Calculated properties

- SiC [P63mc], Ge on Si's site at the threading edge (a-type) dislocation, 4H polytype, Burgers vector 1/3⟨11-20⟩, line along [0001], glide plane (1-100), lowest core structure found, one defect per 10.1 Å of line: r2SCAN (remark: this method missed its lab check in Si; may not be converged with the cell's size; a better reconstructed core would probably bind less) Eb to the dislocation (Eb > 0 attractive), EF − E_VBM = 0.69 eV 0.69 eV, Eb to the dislocation (Eb > 0 attractive), EF − E_VBM = 1.38 eV 0.88 eV
- Si [Fd-3m, cubic], undissociated screw dislocation with interstitial Ru at its core,, Burgers vector 1/2⟨110⟩, line along ⟨110⟩, core structure: glide set, reconstructed with a double period, one defect per 15.4 Å of line: dielectric-dependent r2SCAN hybrid on r2SCAN geometries (remark: the same calculation in r2SCAN missed its lab check) defect–dislocation interaction energy at defect charge q = 0, with attraction counted as positive 0.95 eV